Simulation summary

KNiCrF6 (potassium nickel chromium fluoride) (P-31c), element: Ni / harmonic phonons (r²SCAN+U+rVV10, with PBEsol+U's Born charges) / root-mean-square displacement of Ni along one axis at 0 K by r2SCAN+U 0.0444 Å / root-mean-square displacement of Ni along one axis at 298 K by r2SCAN+U 0.104 Å